low-temperature monoclinic BaBiO3 (space group P21/c) by DFT (PBEsol) (remark: doubtful: the gap is so narrow that the bands may be crossed or inverted) => theoretical band gap 0.04 eV
YNi2Pb (space group P63/mmc) by optB88-vdW => theoretical band gap 0.00 eV
In4ZrTe4 (space group P-1, triclinic), +2% uniaxial deformation along [001], cell otherwise fixed by hybrid DFT (HSE06) => theoretical band gap 0.00 eV
VW3O8 (space group Immm) by hybrid DFT (HSE06) => theoretical band gap 0.00 eV
Pb3CdSe4 (space group P4/mmm), P4/mmm order by DFT (PBEsol) => theoretical band gap 0.00 eV
ScFe2CoC (space group P4/mmm, tetragonal) by DFT (r2SCAN) => theoretical band gap 0.00 eV
Rh3Ni (space group P6_3/mmc, hexagonal), at 8 GPa by DFT (LDA) => theoretical band gap 0.00 eV
scandium phosphide (ScP) (space group P6_3/mmc, hexagonal), wurtzite starting geometry by HSE12s => theoretical band gap 0.00 eV [measured: ScP (Fm-3m): band gap 1.1 eV]
Ni2AgCu5 (space group C2/m, monoclinic), +3% [001] uniaxial strain by HSE03 => theoretical band gap 0.00 eV
COSe (space group R3m, rhombohedral), constrained to the COS lattice by r2SCAN+D4 => theoretical band gap 3.99 eV
alpha′-Ag3In (space group Pm-3m, cubic), +2.4% uniaxial deformation along [110], cell otherwise fixed by hybrid DFT (HSE06) => theoretical band gap 0.00 eV
ordered Ba0.5Sr0.5In2O4 (space group P1, triclinic) by hybrid DFT (HSE06) => theoretical band gap 2.71 eV
ordered Pb2MgSe2.5Te0.5 (space group P-3m1, trigonal), biaxial ε∥ = -1.2%, (11-20) plane by hybrid DFT (HSE06) => theoretical band gap 0.72 eV
Cu2SrCaMg2Si2N6 (space group C2) by DD-r2SCANH => theoretical band gap 3.22 eV
cinnabar-type mercuric oxide, biaxial ε∥ = -0.75%, (10-10) plane by DSH => theoretical band gap 3.18 eV [measured: unstrained HgO (Pnma): band gap 2.15 eV (300 K)]
CoPtNi2Si4 (space group I4mm, tetragonal), biaxial ε∥ = +1.2%, (001) plane by DFT (PBEsol) => theoretical band gap 0.00 eV
Ba3Sr3Ir3Al2Ga (space group Cm), +1.6% uniaxial strain along [010] by DFT (r2SCAN) => theoretical band gap 0.00 eV
Ca4Zn2N2BiSb (space group P4/mmm), P4/mmm order with 0% unlike pairs by hybrid DFT (HSE06) => theoretical band gap 0.00 eV
In4NSb3 (space group Pmm2) by hybrid DFT (HSE06) => theoretical band gap 0.00 eV
magnesium germanium phosphide (MgGeP2) (space group P-4m2, tetragonal) by evGW0@r2SCAN => theoretical band gap 1.29 eV [measured: MgGeP2 (sphalerite, F-43m): band gap 2.0 eV]
ordered Ta0.5Nb0.5Pt2 (space group P-3m1, trigonal) by r2SCAN+rVV10 => theoretical band gap 0.00 eV
Zn3S2Se (space group P6_3mc, hexagonal), at 4 GPa by B3PW91 => theoretical band gap 3.37 eV
tantalum pentoxide (Ta2O5) (space group C2/m, monoclinic), shear strain of +4.5% between the [001] and [010] directions by hybrid DFT (HSE06) => theoretical band gap 4.70 eV [measured: unstrained Ta2O5 (phase not stated): band gap 4.2 eV (300 K)]
LiSbO2 (space group P4/nmm) by hybrid DFT (HSE06) => theoretical band gap 1.73 eV
Y6AsP4Bi (space group C2/m, monoclinic) by MGGAC => theoretical band gap 0.00 eV
ordered Ga0.625Al0.375Se0.625S0.375 (space group P3m1, trigonal), at 1.5 GPa by HSE06+D3(BJ) => theoretical band gap 1.56 eV
ordered TaSb0.5As0.25P0.25 (space group P-3m1, trigonal) by hybrid DFT (HSE06) => theoretical band gap 0.00 eV
NaInGeS4 (space group I-4) by DFT (r2SCAN) => theoretical band gap 3.04 eV
LuI3O9 (space group P2_1/c, monoclinic) by LDA+U => theoretical band gap 3.12 eV
CrGe2 (space group P6_222, hexagonal) by LC-ωPBE => theoretical band gap 5.24 eV
Ta2Nb2VN5 (space group P-6m2, hexagonal), biaxial ε∥ = +1.5%, (0001) plane by DFT (PBEsol) => theoretical band gap 0.00 eV
YScTi4Co2 (space group Pm), at 2.5 GPa by SOGGA11 => theoretical band gap 0.00 eV